Calculations on HoCu4Cd in F-43m, #216 with DFT (r2SCAN) yield a bulk modulus of 117 GPa.
With DFT (r2SCAN), we obtain for monoclinic Cu<sub>2</sub>AgZn<sub>8</sub> in C2/m a bulk modulus of 110 GPa.
With DFT (r2SCAN), we obtain for tetragonal LaRu<sub>2</sub>Al<sub>2</sub>B in P4/mmm a bulk modulus of 139 GPa.
Calculations on hexagonal Y<sub>3</sub>IrPd<sub>2</sub>Sn<sub>3</sub> in P-62m with DFT (r2SCAN) yield a bulk modulus of 111 GPa.
Calculations on orthorhombic Ca<sub>2</sub>Au<sub>3</sub>Al<sub>5</sub> in Cmc2<sub>1</sub> with DFT (r2SCAN) yield a bulk modulus of 87 GPa.
With DFT (r2SCAN), we obtain for KCdB3O6 in C2/c a bulk modulus of 45 GPa.
With DFT (r2SCAN), we obtain for monoclinic Mn<sub>3</sub>Pt<sub>7</sub> in C2/m a bulk modulus of 211 GPa.
With DFT (r2SCAN), we obtain for tetragonal FeNi<sub>12</sub>Ga<sub>3</sub> in P4/mmm a bulk modulus of 205 GPa.
With DFT (r2SCAN), we obtain for monoclinic Sr<sub>2</sub>PdIn<sub>3</sub> in Cm a bulk modulus of 46 GPa.
With DFT (r2SCAN), we obtain for monoclinic Pt<sub>5</sub>Zn in C2/m a bulk modulus of 245 GPa.
With DFT (r2SCAN), we obtain for tetragonal BaIr<sub>2</sub>GeB in I4mm a bulk modulus of 93 GPa.
With DFT (r2SCAN), we obtain for hexagonal Ca<sub>2</sub>Ni<sub>12</sub>Si<sub>7</sub> in P-6 a bulk modulus of 162 GPa.